Calculated properties

When a Nb–O defect pair (Nb(Zr)–Oᵢ) in m-ZrO₂ is calculated with PBE0 (remark: Nb_Zr–O_i(+1) is lower with its parts further apart), the complex binding energy (positive means attraction) for Nb(Zr)• + Oᵢ× -> (Nb(Zr)–Oᵢ)• is -0.18 eV.
We ran hybrid DFT (HSE06) on C on Si's site next to interstitial K in alpha-quartz SiO2 in P3221 and found that its complex binding energy (positive means attraction) for Fermi level at the valence band maximum is 0.10 eV, its complex binding energy (positive means attraction) for Fermi level in the middle of the gap is 0.25 eV and its complex binding energy (positive means attraction) for neutral defects is 2.35 eV.
We ran hybrid DFT (HSE06) on a Si–Ta defect pair (Si(Hf)–Ta(Hf)) in monoclinic HfO₂ and found that its complex binding energy (positive means attraction) for Fermi level at the host's own trapped hole's level is 0.11 eV, its complex binding energy (positive means attraction) for Fermi level in the middle of the gap is 0.38 eV and its complex binding energy (positive means attraction) for neutral defects is 0.27 eV.
When a Hf–Mg defect pair (Hf(Al)–Mg(Al)) in corundum (Al₂O₃) is calculated with DFT (r2SCAN), the complex binding energy (positive means attraction) for Hf(Al)• + Mg(Al)′ -> (Hf(Al)–Mg(Al))× is 0.58 eV, the complex binding energy (positive means attraction) for Hf(Al)× + Mg(Al)′ -> (Hf(Al)–Mg(Al))′ is 0.11 eV and the complex binding energy (positive means attraction) for Hf(Al)′ + Mg(Al)′ -> (Hf(Al)–Mg(Al))′′ is -0.14 eV.